Simulation summary

LAK with a full core hole on r2SCAN geometries gives an O atom (of a hydroxyl; neighbours In at 2.18 Å (which has 5 O), In at 2.20 Å (6 O); H at 0.970 Å; 0.97 Å from the defect) at interstitial H (charge +1; as a hydroxyl; nearest metals In at 2.6 Å, In at 2.6 Å, Ga at 2.8 Å, Zn at 3.4 Å and In at 3.5 Å) in amorphous InGaZnO4 of low density (4.75 g/cm³) (remark: such values missed their lab check; a learned potential made the glass) a shift of the onset of the O K-edge absorption (relative to the same atom without the defect) of 2.29 eV and a shift of the centroid of the O K-edge absorption (relative to the same atom without the defect) of 1.36 eV.